Computed values

[DFT (LDA)] Ti4Rh3Au5 [C2/m]: computed bandgap = 0.00 eV
[DFT-HSE06] Mg4Te3O [P-43m]: average electron effective mass = 0.19 m₀
[vdW-DF-cx] Cu4SnPbTe6 [Cm] (remark: doubtful: it includes the strain energy of another functional's geometry): E_f = -0.04 eV/atom
[MACE-MPA-0 (machine-learned potential)] Sr3Ca2Bi2O2 [P-4m2]: Θ_D (elastic) = 237.4 K
[DFT-PBEsol] aluminum orthovanadate [F-43m], (001) biaxial strain, ε = -1%: min. optical phonon freq. at Γ (imag. as negative) = -44.29 cm⁻¹
[DFT (LDA)] CuGePTe [R3m]: E_f = 0.00 eV/atom
[PBEsol on HSE06 bands + spin-orbit coupling] BSe [P-3m1] (remark: doubtful): direction-averaged hole drift mobility at 300 K = 226.5 cm²/Vs, hole mobility in the ab plane at 300 K = 139.1 cm²/Vs, c-axis hole mobility at 300 K = 401.2 cm²/Vs
[r2SCAN+rVV10] BePb3S4 [I-42m]: average volume per atom = 28.4 Å3/atom